{"formula": "HfNiP", "sg": "No. 187", "xc": "HSE06", "calculated electronic band gap [eV]": 0.0}